First-principles data

With DFT (r2SCAN), we obtain for Cu6TaTi2 (P6/mmm) a lattice constant a of 7.316 Å, a lattice constant c of 2.556 Å, a density of 9.221 g/cm³ and a mean distance to the nearest neighbour of 2.463 Å.